Computed values

reaction Sc(MeCp)2* → Sc(MeCp)* + (MeCp)* on Sc/Si-terminated ScSi(010) (axes c < a < b); optB88-vdW//rev-vdW-DF2 (remark: the same calculation in rev-vdW-DF2 missed its lab check; a much lower path may exist; DFT didn't follow the whole path); activation barrier relative to the adsorbed reactant 1.39 eV
β-Ga2O3 [C2/m], Mg on Ga's site next to S on O's site, charge +1, on the Ga site with 6 O at 1.94 to 2.07 Å and the O site with 3 Ga at 1.84 to 1.94 Å, atom: O with 1 S at 1.70 Å and 2 Ga at 1.96 to 2.18 Å, 1.7 Å from the defect; r²SCAN; ground-state partial charge on oxygen from Bader analysis -1.17 e; Δq_Bader(O) relative to the pristine bulk 0.13 e
[Cu(H3SiO4)2]⁻ in aqueous solution, linear, singlet, ligand bound by 2 O, protonated at O ×6; ligand, in any protonation state: silicate; ωB97M-V/SMD//B3LYP-D4 with no outer waters; minimum ligand O–Cu bond order (Wiberg) 0.25; max. Wiberg bond order Cu···O (ligand) 0.26
amorphous indium zinc oxide with an atomic In:Zn ratio of 2:1, O atom (neighbours In at 2.17 Å (which has 5 O), In at 2.18 Å (6 O), In at 2.20 Å (6 O), In at 2.26 Å (6 O)), quenched sample no. 4, free of defects, convolved with a 1 eV broadening function, energies calibrated on the observed peak of ZnO; LAK with a full core hole on r2SCAN geometries (remark: not checked against measurements; a learned potential made the glass); maximum cross-section σ_max of the 1st of 3 O K-edge absorption peaks 1.00 Mb; oxygen K-edge photoabsorption cross section at peak 2 of 3 0.73 Mb; O K-edge XANES peak cross-section (peak 3 of 3) 0.35 Mb
gaseous ReOF4, name: tetrafluorooxorhenium; binary-encounter-Bethe (BEB) theory on G0W0 levels//ωB97X-D3(BJ) (remark: not checked against measurements); electron-impact ionisation rate coefficient for Maxwellian electrons at kT = 2 eV 3.9e-17 m³/s; electron-impact ionisation rate coefficient for Maxwellian electrons at kT = 3 eV 5.4e-16 m³/s; electron-impact ionisation rate coefficient for Maxwellian electrons at kT = 5 eV 5.7e-15 m³/s; electron-impact ionisation rate coefficient for Maxwellian electrons at kT = 10 eV 4.4e-14 m³/s
(10-14) FeCl2 surface, reaction FeI* + Cl* → Fe vacancy + FeClI(g) at a top Fe atom (originally bonded to 5 Cl), surface area of 1.50 nm² per cell; HSE06-D3(BJ)//r2SCAN+rVV10 (remark: not checked against measurements; includes a rearrangement of the surface; the vacancy's form may be peculiar to r2SCAN+rVV10); E_des of the etch product 3.56 eV
amorphous SiOCN with 11% H (modelled as Si40O40N18C10H14), reaction Si-C + HCl → Si-Cl + H-C of one molecule with one Si-C bond, at one 1.98 Å bond picked for a low transition state, with the attacked Si bonded to 3 O and 1 C, and the leaving C to 2 H and 2 Si at angles of 101°, 102° and 140° to the bond; r2SCAN on r2SCAN+rVV10 geometries (remark: barely checked against measurements; the glass is a bond-switching model; probably about 0.2 eV too low, to judge by coupled cluster on molecules; a higher saddle may lie on the way); energy barrier relative to the most stable pre-reaction complex at the bond 0.55 eV
α-quartz silica [P3221], H_i–V_Si center, most stable geometry for each charge state; HSEsol (remark: the supercell may bias an open shell's anisotropy; depends on the cell's size; not checked against measurements); rate of change of formation energy with (001) in-plane biaxial tensile strain at charge 0 -67 meV/%; minimum ∂E_form/∂ε over orientations, uniaxial tension along [100] with lateral relaxation, charge state 0 -69 meV/%; dE_f/dε for uniaxial stress ∥ [100] (ε > 0 in tension, q = 0, max. over orientations) 42 meV/%
SiO2/4H-SiC(11-20), Si on C's site (charge +4; 2.4 Å into the 4H-SiC from the interface; nearest its centre are Si at 0.0 Å, C at 1.9 Å and C at 1.9 Å) in a stack; PBEsol on HSE06 geometries (remark: atoms' shifts narrowly missed their lab check; one small model of the interface; includes a wider rearrangement of the stack; atoms move off their sites); initial-state C 1s core-electron binding energy shift (ΔCEBE) induced by the defect on one atom lying 1.9 Å from its centre, the 3rd of 3 classes at that radius from highest to lowest value 0.54 eV; defect-induced C 1s BE shift without final-state effects (one atom 1.9 Å from the defect center, 2nd highest signed value of the 3 site types there) 1.64 eV; defect-induced C 1s BE shift without final-state effects (one atom 1.9 Å from the defect center, maximum signed value of the 3 site types there) 1.87 eV; change in initial-state Si 2p binding energy caused by the defect at one atom 2.9 Å from its centre 3.42 eV; change in initial-state Si 2p binding energy caused by the defect at one atom 3.0 Å from its centre 1.52 eV; initial-state Si 2p binding-energy shift caused by the defect (one atom 3.1 Å from the defect's centre, the 7th highest in value of 7 sorts there) 1.17 eV
near-interface Ga vacancy in a pseudomorphic Al0.5Ga0.5N/GaN(0001) heterostructure, interface 2: N-polar GaN(000-1) in contact with Al0.5Ga0.5N, site 1.0 Å into Al0.5Ga0.5N with 4 N neighbours; r²SCAN (remark: one site in one model; the same calculation in HSE06 missed its lab check); U_eff = E(q+1) + E(q−1) − 2E(q) at q = -1 0.45 eV; U_eff = E(q+1) + E(q−1) − 2E(q) at q = -2 0.33 eV
elementary step RhCl3* + B* ⟶ RhCl2* + BCl* on B-precovered Rh(111) at 23.8 B per nm², in-plane cell area 1.01 nm²; rev-vdW-DF2 (remark: the layer has a lower arrangement that the search missed; the barrier may be too high, as the path starts above the reactants' lowest state; the surface itself rearranges; the layer rearranges into a lower form than its reference); Rh-Cl separation at the saddle point for the dissociating bond 2.53 Å; r(Cl···B) of the newly forming bond in the transition structure 2.61 Å; transition-state imaginary-mode wavenumber with immobile slab atoms, sign dropped 94 cm^-1; transition-state net Bader charge of the adsorbate -1.57 e; ΔE_ZPE‡ for the forward reaction 0.01 eV
the aqueous cleavage of the Si-C bond of Si(OH)F2-CH3 (a cluster model of a low-k organosilicate) by water (helped by NH3), 3 further explicit waters, etchant at 1 mol/L, associative path; ωB97M-V/C-PCM//B3LYP-D4 (remark: this method missed its lab check); Gibbs free energy of the reactant complex relative to the separated reactants at 25 °C 12.9 kJ/mol; ΔG‡(TS1) vs. separated reactants (Si–O formation + H transfer, 25 °C) 48.8 kJ/mol; ΔG(separated reactants → intermediate adduct) at 25 °C 8.6 kJ/mol; ΔG‡(TS2) with respect to the separated reactants for Si–C scission with H transfer at 25 °C 154.4 kJ/mol; G_rel of the product complex (25 °C, reference: infinitely separated reactants) -75.9 kJ/mol
clean Co(0001), C atom (in CH3Al; bonded to 3 H and Al) of reacted AlHMe2 (split into CH3Al (on Co), H (on Co) and CH3 (on Co)), 1.19 nm⁻² coverage; r2SCAN on r2SCAN+rVV10 geometries (remark: other products may be lower; the hole is probably overscreened in this small cell); Bader charge on core-ionised C, counting the hole's positive charge -1.35 e; change in adsorbate Bader electron population from the ground state to the core-hole state (overestimates electron transfer) 0.85
substitutionally Ga-doped w-CdSe (P6₃mc), Ga_Cd at 2.78% site fraction of the Cd sublattice, 4.9×10²⁰ cm⁻³, without spin-orbit coupling, r2SCAN+rVV10 cell size and shape kept as before doping, periodically spaced neutral dopants; TASK on r2SCAN geometries (remark: not checked against measurements); Fermi level relative to the conduction band minimum 0.868 eV
amorphous indium zinc oxide with an atomic In:Zn ratio of 1:1, O atom (bonded to 3 In and 1 Zn; 2.92 Å from the defect) at an O vacancy holding one H (charge +1; as H on metal; the missing O was bonded to 2 In and 2 Zn; nearest metals Zn at 1.9 Å, In at 2.1 Å, Zn at 2.6 Å, In at 3.0 Å and In at 3.6 Å); r²SCAN (remark: such values missed their lab check; a learned potential made the glass); ¹⁷O NMR quadrupolar coupling parameter C_Q -3.46 MHz; asymmetry parameter η of the electric field gradient tensor 0.48
Ga_Si substitutional defect near the SiO2/GaN interface, polar-face model, GaN(0001)/a-SiO2, Ga face, interface 1, 5.9 Å into a-SiO2, site coordinated by 4 O; HSE06 (remark: one site in one model; this method missed its lab check); (0/-1) charge transition level above the VBM of GaN 0.27 eV; thermodynamic transition level (0/-1), energy below the conduction band edge of GaN 2.94 eV; ε(0/-1) − E_VBM, a-SiO2 1.34 eV; E_CBM(a-SiO2) − ε(0/-1) 6.13 eV
gas-phase dissociative electron attachment e⁻ + RhCp(PH3) → RhCp⁻ + PH3; CCSD(T)//ωB97X-D3(BJ) (remark: not checked against measurements; a ground state's spin is unsure); minimum energy thermochemically required for the reaction at 0 K 0.88 eV
Zn2SiO4 in non-crystalline form, reaction Si-O + NH3 → Si-NH2 + H-O of one molecule with one Si-O bond, at a representative 1.61 Å Si–O bond, with the attacked Si coordinated by 4 O, and the leaving O by 1 Si and 2 Zn at 108° and 143° to that bond; transition-state theory on r2SCAN+rVV10 (remark: not checked against measurements; a learned potential made the glass; other bonds change too; may be several orders of magnitude too high; the search is unsure in glasses with a metal; the attacked bond doesn't fully break; no tunnelling or back reaction); log10 of the reaction rate per bond in s⁻¹ at 25 °C, in equilibrium with the gas at 1 bar -27.8
aluminum arsenide, F_i, q = -1, no scattering by free electrons or holes; r2SCAN + T-matrix and Boltzmann transport (remark: this method missed its lab check on dopants that give free carriers; the defect's scattering is probably a little low); threshold defect concentration (10% decrease in lattice thermal conductivity κ_lat, 300 K) 5.1e+18 per cm³; threshold defect concentration (50% decrease in lattice thermal conductivity κ_lat, 300 K) 7.4e+19 per cm³
Si(100)-(2×1):H,NH2 (one of each per dimer, NH2 at the same end of every dimer in a row), band of the bend of SiH bonded to three Si (6 modes per cell) at the reacting site before the step N-H* + HfCl4 → N-HfCl3* + HCl, in-plane cell area of 1.2 nm²; rev-vdW-DF2 (remark: not checked against measurements); infrared intensity per cell for polarization perpendicular to the surface 1.3 km/mol
gas-phase protolysis TiCpCl3 + HCOOH → Ti(HCOO)Cl3 + CpH; CCSD(T)//ωB97X-D3(BJ) (remark: the same calculation in ωB97M-V missed its lab check on transition metals' reaction enthalpies); heat of reaction ΔH at 298 K 54.9 kJ/mol
In-Ga-Zn oxide (amorphous, 5:1:3 metal atomic ratio), O atom (bonded to 1 In and 2 Ga; 3.12 Å from the defect) at an O vacancy with one H 2.4 Å away (charge -1; as H on metal; the missing O was bonded to 2 In, 1 Ga and 1 Zn; the metals nearest to the vacant site are In at 1.5 Å, In at 1.8 Å, Zn at 2.6 Å, Ga at 2.9 Å and Zn at 3.7 Å); r²SCAN (remark: not checked against measurements; a learned potential made the glass; it may ionize in a larger cell; metals trap two of the electrons, and in HSE06 such forms are almost never as stable as charge +1; without the cell's charged background, about 0.2 eV higher per unit of positive charge; with the core hole its sign may differ); O 1s binding energy shift in the initial-state approximation, relative to the O mean in the pristine film 0.74 eV; O 1s BE shift (initial state only, same atom, defective minus pristine) 0.16 eV
step H2* + Cl* → HCl* + H* on Mo(321) with a preadsorbed Cl coverage of 7.2 nm⁻², in-plane cell area 1.11 nm²; r2SCAN+rVV10//rev-vdW-DF2 (remark: not checked against measurements); reaction energy with each species adsorbed separately 1.18 eV
α-Al2O3 [R-3c], La on Al's site next to a vacancy of O, charge -1, spin 1/2, about C1 symmetry, nucleus: Al with 5 O at 1.85 to 2.08 Å, 2.85 Å from the atom with the most spin; HSE06 (remark: the isotropic part lacks core polarization); smallest-magnitude principal value of the ²⁷Al hyperfine tensor 221 MHz; aluminum-27 A-tensor principal value ranked second by magnitude 223 MHz; ²⁷Al principal hyperfine constant Aii (largest in magnitude) 250 MHz